{"compound": "CrP2", "system": "(100) film, about 7 Å thick, with W for the outermost Cr", "method": "DFT (LDA)", "density of electronic states g(E) within roughly 0.2 eV on either side of the Fermi level [states/eV per atom]": 0.544}
{"compound": "Sc2PtPdGa4", "space_group": "Amm2", "system": "(010) surface, 8.4 Å film", "method": "hybrid DFT (HSE06)", "density of electronic states g(E) within roughly 0.2 eV on either side of the Fermi level [states/eV per atom]": 0.337}